Simulation summary

Ca2LaAgS4 in P2/m was studied in DFT-r2SCAN, where its electron density-of-states effective mass equals 1.0 m_0, its effective conduction band density of states (300 K) equals 2.7e+19 per cm³, its ΔE to next CB equals 1.46 eV, its effective mass (holes) equals 1.4 m_0, its valence-band density-of-states effective mass equals 4.4 m_0 and its effective density of states for holes at T = 300 K equals 2.3e+20 per cm³. Within r2SCAN+rVV10, Cd2 P2 Ra1 in P-3m1 is found to have an electron density-of-states effective mass of 0.11 m_0, an effective conduction band density of states (300 K) of 9.1e+17 per cm³, a ΔE to next CB of 0.20 eV, an effective mass (holes) of 0.45 m_0, a valence-band density-of-states effective mass of 0.90 m_0 and an effective density of states for holes at T = 300 K of 2.2e+19 per cm³.